Computed values

molybdenum phosphide [P-6m2], Re interstitial defect (Re_i) by r2SCAN => partial charge on rhenium from Bader analysis -0.34 e, Re magnetic moment 0 μB, relaxation volume ΔV_rel 24.9 Å3, closest Re-P contact 2.18 Å, closest Re-Mo contact 2.47 Å
TiTaN2 [I41/amd], Re interstitial defect (Re_i), an ordered alloy by r2SCAN => partial charge on rhenium from Bader analysis 0.00 e, Re magnetic moment 0 μB, relaxation volume ΔV_rel 24.7 Å3, closest Re-N contact 2.01 Å, closest Re-Ti contact 2.24 Å, closest Re-Ta contact 2.54 Å
ZrB2 [P6/mmm], Re migration by the vacancy mechanism, on Zr's site, paired with a vacancy of Zr by r2SCAN => Bader atomic charge of rhenium in the transition-state configuration 0.38 e, magnetic moment of Re at the transition state 1.62 μB, relaxation volume ΔV_rel at the transition state 0.4 Å3, d_min(Re-B) at the TS 2.15 Å, d_min(Re-Zr) at the TS 2.74 Å